r2SCAN gives Mn2NbGe (I4/mmm) a largest atomic magnetic moment of 3.58 Bohr magnetons, a saturation magnetisation μ_0M_s of 0.00 T, a magnitude of the spin polarization at the Fermi level of 0.0 % and an energy of the lowest non-ferromagnetic order relative to the ferromagnetic state of -32 meV per magnetic atom. r2SCAN predicts that cubic antiperovskite Ni3CuN has a largest atomic magnetic moment of 0.31 Bohr magnetons, a saturation magnetisation μ_0M_s of 0.23 T, a magnitude of the spin polarization at the Fermi level of 43 % and an energy of the lowest non-ferromagnetic order relative to the ferromagnetic state of 9 meV per magnetic atom.